compound & space group & case & functional & CBM depth below vacuum [eV] \\
\hline
(100)-oriented SrSnS2 surface & Pmn2_1 & 4.1 Å film & HISS & 2.20 \\
(11-20)-oriented MgCdHg2Te4 surface & R3m & 9.2 Å film & WC & 3.82 \\